DFT results

crystal; space group; case; functional; remark; result
β-Si3N4(0001) covered with OH (6.0 nm⁻²) and NH (6.0 nm⁻²); -; band of the N-H stretch of weakly hydrogen-bonded NH bonded to two Si (one mode per cell) at the reacting site after the step O-H* + SiMe3(NMe2) → O-SiMe3* + HNMe2, slab model with a cell area of 1.5 nm²; PBEsol; "such values missed their lab check in r2SCAN+rVV10; the product may have lower forms"; harmonic frequency 3435 cm-1
zinc-blende ZnSe; F-43m; interstitial H, charge -1, C2v symmetry, local vibrational mode: the 3rd highest of 3, a bend or wag of H across its bonds to Zn and Zn; r2SCAN; the structure may be metastable in r2SCAN; "harmonic vibrational frequency 751 cm-1; harmonic frequency calculated in the 64-atom host supercell with one k-point 759 cm-1; harmonic wavenumber with deuterium substituted for the hydrogen atom of the defect 535 cm-1"
alpha-cristobalite SiO2 (101) surface carrying 4.9 × 10¹⁴ single silanols/cm²; -; "band of the N-C stretch of CH3 bonded to N (mixed with the C-C stretch of CH3 bonded to C; one mode per cell) at the reacting site before the step O-Hf(NEtMe)(OH)2* + H2O → O-Hf(OH)3* + HNEtMe (earlier: Hf(NEtMe)4 binds at O-H and loses NEtMe as HNEtMe, then H2O replaces the grafted group's NEtMe with OH, releasing HNEtMe (twice)), slab model with a cell area of 1.6 nm²"; PBEsol; such values missed their lab check in r2SCAN+rVV10; harmonic frequency 984 cm-1
4H-silicon carbide; -; Mg–F defect pair (Mg_Si–F_i), 4H polytype, charge -1, C1 but nearly Cs symmetry, local vibrational mode: the highest of 6 found about its light atoms, mainly a stretch of C-F; r2SCAN; "the structure changed as it relaxed; further local modes may be missing"; "harmonic vibrational frequency 1033 cm-1; ω_harm (²⁶Mg substituted for ²⁴Mg at the defect Mg) 1032 cm-1; harmonic LVM frequency ω with ¹³C instead of ¹²C at one C neighbor 1.43 Å from the defect F atom 1017 cm-1"
wurtzite gallium nitride; P63mc; Sc–N defect pair (Sc_Ga–N_i), charge +2, Cs symmetry, local vibrational mode: the highest of 3, mainly a stretch of N-N; HSE06 at r2SCAN's lattice; -; harmonic vibrational frequency 1997 cm-1
amorphous InGaZnO4 with 6.9 OH per nm²; -; "band of the bend of OH bonded to two Zn (the lower in wavenumber of 2 such; one mode per cell) at the reacting site before the step O-AlCl2* + H2O → O-AlCl(OH)* + HCl (earlier: AlCl3 monomer binds at O-H and loses Cl as HCl), 1.2 nm² cell"; r2SCAN+rVV10; "such values missed their lab check in r2SCAN+rVV10; one small patch, and a learned potential made the glass"; "harmonic frequency 719 cm-1; ω_harm (D in place of H) 529 cm-1"
HZO (HfZrO4); Pc; C–W defect pair (C_O–W_Hf), polar orthorhombic phase, Hf and Zr in alternate (001) planes, charge -1, at a 3-fold site of O, C1 symmetry, local vibrational mode: the only one, mainly a stretch of W-C; HSE06 at r2SCAN's lattice; its lab check passed, but had no case like this; harmonic vibrational frequency 1062 cm-1
clean Si0.25Ge0.75(001)-2×1; -; band of the antisymmetric As-H stretch of AsH2 bonded to Si (one mode per cell) at the reacting site after the step AsH3(g) → AsH2* + H* (at the two atoms of one dimer (bare Si and bare Si)), 2.5 nm² cell; rev-vdW-DF2; the product may have lower forms; harmonic frequency 2056 cm-1
Ru(0001) (clean); -; "band of the bend of CH bonded to two C and two Ru (mixed with the bend of CH bonded to two C and Ru; C-C stretch of CH bonded to two C and Ru; the 2nd highest in wavenumber of 3 such; one mode per cell) at the reacting site after the step RuCp2 → C10H9Ru* + H* (RuCp2 dissociates at a C-H bond of a ring), slab model with a cell area of 1.0 nm²"; PBEsol; "such values missed their lab check in r2SCAN+rVV10; the product may have lower forms"; harmonic frequency 1011 cm-1
hydroxylated monoclinic HfO2(-111), with 2.3 terminal OH and 2.3 bridging OH per nm²; -; "band of the antisymmetric Si-Cl stretch of Cl bonded to Hf and Si (mixed with the antisymmetric Hf-O stretch of O bonded to three Hf and Si; antisymmetric Hf-O stretch of OH bonded to two Hf; one mode per cell) at the reacting site after the step O-H* + SiCl4 → O-SiCl3* + HCl, 1.3 nm² cell"; rev-vdW-DF2; "such values missed their lab check in r2SCAN+rVV10; the product may have lower forms; less sure, as it couples to atoms that were held"; harmonic frequency 423 cm-1
(110) face of GaAs whose topmost Ga atoms each carry one OH and whose topmost As atoms each carry one H; -; gain peak (mostly the O-H stretch of weakly hydrogen-bonded OH bonded to Ga) in the infrared difference spectrum (after less before, reacting groups only, field normal to the surface, 20 cm-1 line width) of the step O-H* + MoO2Cl2 → O-MoO2Cl* + HCl, slab model with a cell area of 1.4 nm²; r2SCAN+rVV10; the product may have lower forms; harmonic frequency 3709 cm-1
Mo(110) (clean); -; "band of the Si-Cl stretch of Cl bonded to Si (mixed with the symmetric Mo-Si stretch of Si bonded to Cl and three Mo; one mode per cell) at the reacting site after the step SiH2Cl2 → SiH2Cl* + Cl*, slab model with a cell area of 1.1 nm²"; r2SCAN+rVV10; "such values missed their lab check in r2SCAN+rVV10; the product may have lower forms"; "harmonic frequency 587 cm-1; ω_harm (D in place of H) 585 cm-1"
hydroxylated α-Al2O3(0001) slab bearing 15.3 bridging OH per square nanometer of surface; -; loss peak (mostly the O-H stretch of hydrogen-bonded OH bonded to two Al and Hf) in the infrared difference spectrum (after less before, reacting groups only, field normal to the surface, 20 cm-1 line width) of the step O-H* + O-Hf(OH)3* → (O)2Hf(OH)2* + H2O (earlier: HfCl4 binds at O-H and loses Cl as HCl, then H2O replaces the grafted group's Cl with OH, releasing HCl (three times)), slab model with a cell area of 1.4 nm²; r2SCAN+rVV10; "such values missed their lab check in r2SCAN+rVV10; the product may have lower forms"; harmonic frequency 3442 cm-1
h-boron nitride; P63/mmc; C–N defect pair (C_B–N_B), at the measured lattice, charge -1, C1 symmetry, local vibrational mode: the only one, mainly a stretch of N-C; HSE06; "the structure may be metastable in r2SCAN; may lie within the host's longitudinal optical band"; harmonic vibrational frequency 1638 cm-1
otherwise H-saturated Si(110) surface; -; gain peak (mostly the symmetric B-H stretch of BH2 bonded to Ge) in the infrared difference spectrum (after less before, reacting groups only, field normal to the surface, 20 cm-1 line width) of the step BH3(g) → BH2* + H* (at two bonded surface atoms (bare Ge and bare Ge)), slab model with a cell area of 1.3 nm²; r2SCAN+rVV10; the product may have lower forms; harmonic frequency 2574 cm-1
Ir(111) (clean); -; "band of the C-C stretch of CH3 bonded to C (mixed with the bend of CH bonded to two C and Ru; one mode per cell) at the reacting site after the step Ru(EtCp)2 → C14H17Ru* + H* (Ru(EtCp)2 dissociates at a C-H bond of an ethyl's CH3), slab model with a cell area of 1.0 nm²"; rev-vdW-DF2; "such values missed their lab check in r2SCAN+rVV10; the product may have lower forms"; harmonic frequency 960 cm-1